amorphous Al2O3 on amorphous InGa3Zn2O8, O vacancy with added N (charge 0; spin moment 1 μB; 5.2 Å into the amorphous Al2O3 from the interface; nearest its centre are N at 0.0 Å, Al at 1.8 Å and Al at 1.9 Å) in a stack by PBEsol on HSE06 geometries (remark: atoms' shifts narrowly missed their lab check; one small model of the interface; includes a wider rearrangement of the stack) → initial-state shift in the 1s binding energy of one oxygen atom caused by the defect centered 3.1 Å away -0.15 eV, initial-state shift in the 2p binding energy of one aluminum atom caused by the defect centered 3.2 Å away 0.18 eV, initial-state shift in the 1s binding energy of one oxygen atom caused by the defect centered 3.3 Å away -0.42 eV, initial-state shift in the 1s binding energy of one oxygen atom caused by the defect centered 3.6 Å away 0.08 eV
SiO2-on-GaN heterostructure with (1-100) substrate orientation, O vacancy (charge +2; 5.5 Å into the amorphous SiO2 from the interface; nearest its centre are Si at 2.0 Å, O at 2.4 Å and O at 2.4 Å) in a stack by PBEsol on HSE06 geometries (remark: atoms' shifts narrowly missed their lab check; one small model of the interface) → initial-state shift in the 1s binding energy of one oxygen atom caused by the defect centered 2.7 Å away 2.81 eV, initial-state shift in the 1s binding energy of one oxygen atom caused by the defect centered 2.9 Å away 2.26 eV, initial-state shift in the 1s binding energy of one oxygen atom caused by the defect centered 3.3 Å away 2.10 eV, initial-state shift in the 2p binding energy of one silicon atom caused by the defect centered 3.4 Å away 1.40 eV, initial-state shift in the 1s binding energy of one oxygen atom caused by the defect centered 3.4 Å away 1.52 eV, defect-induced Si 2p core-level binding energy shift (initial-state approximation, single atom at 3.5 Å from the defect centre, lower-valued of 2 groups there) 1.61 eV
non-crystalline Al2O3 layer over a non-crystalline In3GaZn2O8 underlayer, O vacancy (charge +2; 1.1 Å into the amorphous In3GaZn2O8 from the interface; nearest its centre are O at 2.1 Å, Zn at 2.2 Å and In at 2.2 Å) in a stack by PBEsol on HSE06 geometries (remark: atoms' shifts narrowly missed their lab check; one small model of the interface; includes a wider rearrangement of the stack) → initial-state shift in the 1s binding energy of one oxygen atom caused by the defect centered 2.1 Å away 1.05 eV, initial-state shift in the 2p binding energy of one zinc atom caused by the defect centered 2.2 Å away 0.59 eV, initial-state shift in the 3d binding energy of one indium atom caused by the defect centered 2.2 Å away 0.77 eV, initial-state shift in the 1s binding energy of one oxygen atom caused by the defect centered 2.6 Å away 0.76 eV, initial-state shift in the 1s binding energy of one oxygen atom caused by the defect centered 2.7 Å away 0.75 eV, initial-state shift in the 2p binding energy of one gallium atom caused by the defect centered 2.9 Å away 0.56 eV
Al2O3 on (001)-oriented Si, O vacancy (charge 0; 4.3 Å into the amorphous Al2O3 from the interface; nearest its centre are Al at 1.5 Å, Al at 1.6 Å and Al at 1.8 Å) in a stack by PBEsol on HSE06 geometries (remark: atoms' shifts narrowly missed their lab check; one small model of the interface) → initial-state O 1s core-level shift (CLS) in binding energy due to the defect for a single atom at 3.3 Å from its centre (higher in value of 2 inequivalent sites there) 0.04 eV, initial-state shift in the 2p binding energy of one aluminum atom caused by the defect centered 3.4 Å away 0.11 eV
non-crystalline ZrO2 layer over a non-crystalline Al2O3 underlayer, O vacancy (charge +2; 5.5 Å into the amorphous ZrO2 from the interface; nearest its centre are O at 2.1 Å, O at 2.2 Å and Zr at 2.2 Å) in a stack by PBEsol on HSE06 geometries (remark: atoms' shifts narrowly missed their lab check; one small model of the interface; includes a wider rearrangement of the stack) → initial-state shift in the 1s binding energy of one oxygen atom caused by the defect centered 2.1 Å away 0.48 eV, initial-state shift in the 1s binding energy of one oxygen atom caused by the defect centered 2.2 Å away 0.32 eV, initial-state shift in the 3d binding energy of one zirconium atom caused by the defect centered 2.2 Å away 0.08 eV, defect-induced O 1s core-level binding energy shift (initial-state approximation, single atom at 2.3 Å from the defect centre, lower-valued of 2 groups there) 0.19 eV, initial-state O 1s core-level shift (CLS) in binding energy due to the defect for a single atom at 2.3 Å from its centre (higher in value of 2 inequivalent sites there) 0.53 eV, initial-state shift in the 3d binding energy of one zirconium atom caused by the defect centered 2.3 Å away 0.30 eV
amorphous Al2O3 between TiN(001) electrodes with 5.2 more O per nm², O vacancy (2.1 Å into the amorphous Al2O3 from the electrode's outer plane; nearest its centre are O at 2.0 Å, Al at 2.1 Å and Ti at 2.3 Å) in a stack by PBEsol on r2SCAN geometries (remark: atoms' shifts narrowly missed their lab check; one small model of the interface; the stack has a lower, rebuilt form) → initial-state shift in the 1s binding energy of one oxygen atom caused by the defect centered 2.0 Å away 0.43 eV, initial-state shift in the 2p binding energy of one aluminum atom caused by the defect centered 2.1 Å away 1.06 eV, initial-state shift in the 2p binding energy of one titanium atom caused by the defect centered 2.3 Å away -0.36 eV, initial-state shift in the 1s binding energy of one nitrogen atom caused by the defect centered 2.9 Å away 0.14 eV, initial-state shift in the 1s binding energy of one oxygen atom caused by the defect centered 2.9 Å away 1.30 eV, initial-state shift in the 1s binding energy of one nitrogen atom caused by the defect centered 3.0 Å away 0.12 eV